First-principles data

PBEsol predicts that neutral S on the Se site (site 1 of 2) in a sheet of Hf3S4Se2 (cell size N_atoms = 27) (remark: doubtful) has an ionization energy of 6.0 eV.
r²SCAN+D3(BJ) gives Sn substituting for Zr in ZrCl3 (P63/mcm) (1 in 6) (remark: doubtful: the average over energy may be far from the value at the Fermi level itself, and can even change the other way) a density of states within about 0.4 eV of the Fermi level of 0.052 states/eV per atom.